crystal, space group, functional, result
Sc3ZrN, R-3m, r²SCAN, average volume per atom 19.2 A^3/atom
Mo3Zn2N, P4132, r²SCAN, mass per unit volume 9.26 g/cm3; E_hull (compound itself excluded from the hull) 33 meV per atom; atomisation energy per atom 4.31 eV per atom; DOS at the Fermi level 0.54 per eV per atom